NiSi2 (space group Fm-3m), zinc diffusing by the vacancy mechanism, on Si's site, paired with a vacancy of Si, rich limits set by the pure elements or spontaneous vacancies, ignoring other compounds
functional: PBEsol on r2SCAN geometries
remark: the same calculation in r2SCAN missed its lab check; an upper bound; diffusion in real samples may be far faster
activation energy of diffusion with equilibrium vacancies, Ni-rich: 1.49 eV
activation energy of diffusion with equilibrium vacancies, Si-rich: 2.17 eV

RuSi (space group Pm-3m), aluminum diffusing by the vacancy mechanism, on Si's site, paired with a vacancy of Si, rich limits set by the pure elements or spontaneous vacancies, ignoring other compounds
functional: optB86b-vdW on r2SCAN geometries
remark: the same calculation in r2SCAN missed its lab check; diffusion in real samples may be far faster
activation energy of diffusion with equilibrium vacancies, Ru-rich: 2.40 eV
activation energy of diffusion with equilibrium vacancies, Si-rich: 3.00 eV